First-principles data

Formula; Space group; Case; Theory; Calculated direct band gap [eV]
rhombohedral KNbO3; R3m; -; HSE06@PBE; 5.174
ordered MoS0.5Se1.5; P3m1, no. 156; uniaxially strained by +2.4% along [0001]; DFT (LDA); 0.916
ScSbSe2Te; R3m; -; MS2; 1.210
Ge2 O6 Sn1; C222, no. 21; -; DFT-HSE06; 4.451